PBEsol at r²SCAN's lattice run on β-SiC, carbon-site boron neighboring the hydrogen interstitial (B(C)–Hᵢ), 3C structure, 0 charge state, C2v site symmetry finished: B–H bond length at the defect = 1.202 Å